Calculated properties

rev-vdW-DF2 run on SiMe3(NHSiMe3) adsorbed on bare RuO2(110), adsorbed without dissociation, 0.85/nm² (remark: the same calculation in r2SCAN+rVV10 missed its lab check) finished: adsorption energy, negative when adsorption is favourable = -2.11 eV
ωB97M-V//r2SCAN+rVV10 run on atomic Br adsorbed on Si0.5Ge0.5(100)-(2×1), with one H on each dimer atom, coverage 0.82 per nm² (remark: not checked against measurements; one random arrangement of the alloy; a bond of the surface opens) finished: adsorption energy, negative when adsorption is favourable = -1.53 eV, adsorption energy relative to ½ Br2 = -0.52 eV
RPBE//rev-vdW-DF2 run on Al(C2H5)2(acac) adsorbed on Al-terminated RuAl(100), acac: acetylacetonate (remark: the same calculation in rev-vdW-DF2 missed its lab check) finished: surface binding energy of the adsorbate, Eb (negative if bound) = -0.76 eV, E_form using solid Al and CH4, H2O and H2 gases as references = 6.96 eV
optB88-vdW//rev-vdW-DF2 run on Si2H6/TiSi(210) adsorption system (Si-terminated surface, crystal axes chosen so that b < c < a) (remark: the same calculation in rev-vdW-DF2 missed its lab check; an adsorbate has partly split) finished: surface binding energy of the adsorbate, Eb (negative if bound) = -1.76 eV, energy of formation from SiH4(g) and H2(g) = -1.63 eV
RPBE-D3//r2SCAN+rVV10 run on Cr(CO)6 on an a-HfO2 surface with an OH density of 6.7 nm⁻², adsorbed without dissociation, 0.84/nm² (remark: not checked against measurements; one small patch, and a learned potential made the glass) finished: adsorption energy, negative when adsorption is favourable = -0.72 eV
RPBE-D3//r2SCAN+rVV10 run on RuCp2 adsorbed on hydroxylated monoclinic ZrO2(-111), with 4.5 bridging OH per nm², adsorbed without dissociation, 0.75/nm² (remark: not checked against measurements) finished: adsorption energy, negative when adsorption is favourable = -0.87 eV
optB88-vdW//rev-vdW-DF2 run on Si2H6(ads) on Mo(321) (remark: the same calculation in rev-vdW-DF2 missed its lab check; some starts fell apart, so it may be short-lived) finished: surface binding energy of the adsorbate, Eb (negative if bound) = -2.53 eV, energy of formation from SiH4(g) and H2(g) = -2.40 eV
r2SCAN+rVV10 run on hexafluorobutadiene adsorbed on bare TiN(100), adsorbed without dissociation, 0.86/nm² (remark: this method missed its lab check; partly dissociated, with a bond stretched by over 18%; at best metastable, as a reacted form is lower in r2SCAN+rVV10) finished: adsorption energy, negative when adsorption is favourable = -2.57 eV
r2SCAN+rVV10 run on W(CO)6 adsorbate on the clean (0001) surface of ruthenium, adsorbed without dissociation, 0.99/nm² (remark: this method missed its lab check; at best metastable, as a reacted form is lower in r2SCAN+rVV10) finished: adsorption energy, negative when adsorption is favourable = -3.93 eV
rev-vdW-DF2//r2SCAN+rVV10 run on AlMe3 adsorbed on zinc-blende ZnS(110), with one H2S for each top Zn, a third of them split into SH and H, adsorbed without dissociation, 0.82/nm² (remark: not checked against measurements; counts from the monomer, though the vapour can be largely dimers) finished: adsorption energy, negative when adsorption is favourable = -0.85 eV
rev-vdW-DF2 run on SiI3OH adsorbed on Si-terminated tetragonal MoSi2(112) (remark: this method missed its lab check) finished: surface binding energy of the adsorbate, Eb (negative if bound) = -0.84 eV, energy of formation from H2O(g), SiH4(g), HI(g) and H2(g) = -3.65 eV
r2SCAN+rVV10 run on SiF4 on amorphous Si3N4 (4.3 NH2 and 4.3 NH per nm²), adsorbed without dissociation, 0.86/nm² (remark: not checked against measurements; one small patch, and a learned potential made the glass; the surface is metastable, as it has a lower form; at best metastable, as a reacted form is lower in r2SCAN+rVV10) finished: adsorption energy, negative when adsorption is favourable = -0.95 eV
rev-vdW-DF2 run on SiH3N(C(CH3)(NCH(CH3)2))(CH(CH3)2)(ads) on NiSi(111) with Ni/Si surface termination (remark: this method missed its lab check) finished: surface binding energy of the adsorbate, Eb (negative if bound) = -1.36 eV, energy of formation from CH4(g), NH3(g), SiH4(g) and H2(g) = 5.12 eV
HSE06-D3//r2SCAN+rVV10 run on SiMe3(NMe2) adsorbed on hydroxylated rutile SnO2(110), with 4.7 terminal OH and 4.7 bridging OH per nm², adsorbed without dissociation, 0.78/nm² (remark: not checked against measurements; depends on the slab's thickness) finished: adsorption energy, negative when adsorption is favourable = -0.82 eV
ωB97M-V//r2SCAN+rVV10 run on N2H4 adsorbed on H-terminated 4H-SiC(0001), with one H on each top Si atom, adsorbed without dissociation, 1.02/nm² (remark: not checked against measurements) finished: adsorption energy, negative when adsorption is favourable = -0.21 eV
r2SCAN+rVV10 run on HF adsorption on the bare tetragonal-phase SrTiO3(001) slab, TiO2 termination, adsorbed without dissociation, 0.83/nm² (remark: not checked against measurements; the real surface's reconstruction is left out; at best metastable, as a reacted form is lower in r2SCAN+rVV10) finished: adsorption energy, negative when adsorption is favourable = -0.55 eV